monoclinic ZrK$_2$ClI$_3$Br$_2$ (Cm) / PBE0 (remark: doubtful: this method may have relaxed the cell to another structure than the given one) / frequency of the highest optical mode at Γ in the computed cell 293.5 cm-1